| compound | space group | system | theory | remark | result | expt. |
|---|---|---|---|---|---|---|
| orthorhombic Rb<sub>2</sub>Co<sub>2</sub>NiS<sub>4</sub> (rubidium cobalt nickel sulfide) | #69 | Au<sub>Ni</sub>, 1/4 substitution | DFT-HSE06 | - | substitutional energy 2.1 eV | - |
| orthorhombic In<sub>2</sub>Ga<sub>2</sub>PAs<sub>3</sub> | #38 | Pb<sub>In</sub>, 1/8 substitution | r²SCAN+rVV10 | doubtful: it includes the strain energy of another functional's geometry | substitutional energy 1.6 eV | - |
| triclinic GaAlAs<sub>2</sub> (gallium aluminum arsenide) | #1 | Ge<sub>As</sub> (site 1 of 6), 1/12 substitution | DFT-PBEsol | doubtful | substitutional energy 1.5 eV | - |
| orthorhombic La<sub>2</sub>Cu<sub>4</sub>AsP<sub>2</sub> | #20 | - | DFT-r2SCAN | - | average bond length from As to its 4 closest atoms 2.552 Å | - |
| monoclinic AgCdGaTe<sub>3</sub> (silver cadmium gallium telluride) | #9 | - | DFT-HSE06 | - | average volume per atom 32 A^3/atom | - |
| Ti3Ni2Au3 | P-62m | Ta substituting for Ti, 1 in 9 | DFT-HSE06 | doubtful: it includes the strain energy of another functional's geometry | substitutional energy 0.9 eV | - |
| monoclinic Ga<sub>4</sub>S<sub>3</sub>Te<sub>3</sub> | #8 | - | HSE06+D3(BJ) | - | calculated bandgap energy 0.0 eV | - |
| wurtzite magnesium sulphide (11-20) | - | film 14.1 angstroms in thickness | DFT-r2SCAN | - | ionisation energy 6.8 eV | - |
| monoclinic CaLa<sub>2</sub>RuO<sub>6</sub> (calcium lanthanum ruthenium oxide) | #14 | Sn<sub>Ca</sub>, 1/4 substitution | r²SCANh | - | calculated largest spacing between adjacent energy levels near the Fermi level 1.159 eV; calculated ε(lowest unoccupied) − ε(highest occupied) 1.159 eV; total spin magnetic moment of the cell 6 μ_B; maximum atom-resolved spin moment 1.301 μ_B | - |
| monoclinic Cd<sub>3</sub>ZnS<sub>3</sub>Se | #8 | - | DFT-HSE06 | - | shortest interatomic distance 2.378 Å | - |
| trigonal HfTaSi<sub>2</sub>C<sub>4</sub> (11-20) | #156 | film 8.1 angstroms in thickness | DFT-PBEsol | - | calculated bandgap energy 0.0 eV | - |
| BaAs2P | C2/m | - | DFT-HSE06 | - | shortest interatomic distance 2.204 Å | - |
| tetragonal intermetallic Y<sub>2</sub>PtAl (110) | #123 | film 10.0 angstroms in thickness | DFT-PBEsol | - | vacuum work function 3.5 eV | - |
| trigonal intermetallic NiPd<sub>3</sub>Pt<sub>4</sub>Bi<sub>8</sub> | #164 | - | PET-OMat-S (machine-learned potential) | - | average volume per atom 23 A^3/atom | - |
| Ni3AuZn2 | P4/mmm | (110) surface, 7.9 Å film | optPBE-vdW | doubtful: it includes the strain energy of another functional's geometry | E<sub>surf</sub> 1.4 J m-2 | - |
| tetragonal intermetallic CoPtPdNi | #119 | - | vdW-DF-cx | - | magnetic moment per atom 0.8 μB per atom | - |
| Ca4BiTe2I | I4/mmm | - | DFT-PBEsol | - | formation energy from the elements -1.5 eV per atom | - |
| PdTe2 | Pa-3 | Cl substituting for Te, 1 in 16 | SCAN | doubtful: it includes the strain energy of another functional's geometry | substitutional energy 0.1 eV | - |
| monoclinic intermetallic La<sub>2</sub>Co<sub>5</sub>IrRh<sub>4</sub> | #12 | - | MACE-MPA-0 (machine-learned potential) | - | compression modulus 143 GPa | - |
| trigonal Zr<sub>3</sub>S<sub>3</sub>Se<sub>2</sub>Te | #156 | - | r²SCAN+D3(BJ) | - | formation energy from the elements -1.6 eV per atom | - |
| orthorhombic HfV<sub>2</sub>P (hafnium vanadium phosphide) | #63 | - | PET-OMat-S (machine-learned potential) | - | lowest zone-centre optic mode frequency (negative when imaginary) 100.6 cm⁻¹ | - |
| Tl3TaS4 | I-43m | Nb substituting for Ta, 1 in 4 | DFT-HSE06 | - | calculated largest spacing between adjacent energy levels near the Fermi level 3.263 eV; calculated ε(lowest unoccupied) − ε(highest occupied) 3.263 eV | undoped Tl3TaS4 (I-43m): band gap = 2.6 eV |
| CaRh2GeP | I4mm | (100) surface, 6.0 Å film | rVV10 | doubtful: it includes the strain energy of another functional's geometry | E<sub>surf</sub> 1.4 J m-2 | - |
| rhombohedral InAl<sub>3</sub>BAs<sub>5</sub> | #160 | - | DFT-PBEsol | - | formation energy from the elements -0.1 eV per atom | - |
| monoclinic SrRuP<sub>2</sub>O<sub>8</sub> | #12 | N<sub>O</sub> (site 1 of 3), N doping level: 12.5% | CAM-B3LYP | - | calculated ε(lowest unoccupied) − ε(highest occupied) 5.285 eV; total spin magnetic moment of the cell 1 μ_B; maximum atom-resolved spin moment 0.640 μ_B | - |
| RbSO2H | C2/m | Se substituting for O (site 2 of 3), 1 in 16 | DFT-PBEsol | - | calculated largest spacing between adjacent energy levels near the Fermi level 2.201 eV; calculated ε(lowest unoccupied) − ε(highest occupied) 2.201 eV | - |
| rhombohedral NbV<sub>3</sub>Te<sub>8</sub> (niobium vanadium telluride) | #166 | - | rVV10 | - | calculated bandgap energy 0.0 eV | - |
| tetragonal VTa<sub>2</sub>NbC<sub>4</sub> (vanadium tantalum niobium carbide) | #119 | v<sub>C</sub><sup>×</sup> (next to 1 Nb, 3 Ta and 2 V), 32-atom simulation cell | HSEsol | - | density of electronic states g(E) within roughly 0.4 eV on either side of the Fermi level 0.334 states/eV per atom | - |
| cubic Zr<sub>6</sub>In<sub>2</sub>N (zirconium indium nitride) | #225 | (111)-oriented surface, film 10.3 angstroms in thickness | DFT-r2SCAN | - | calculated bandgap energy 0.0 eV | - |
| tetragonal intermetallic Ba<sub>2</sub>MgAu<sub>4</sub>Zn<sub>3</sub> | #115 | V<sub>Zn</sub><sup>×</sup> (4-fold site), 30-atom simulation cell | DFT-HSE06 | - | density of electronic states g(E) within roughly 0.4 eV on either side of the Fermi level 0.408 states/eV per atom | - |
| Ba3HfTi2O9 | Amm2 | N substituting for O (next to 2 Ti), 11.1% N | WC | - | calculated ε(lowest unoccupied) − ε(highest occupied) 0.000 eV | - |
| Ba6IrPt2 | R-3 | - | r²SCAN+SOC | - | density of electronic states g(E) within roughly 0.4 eV on either side of the Fermi level 0.641 states/eV per atom | - |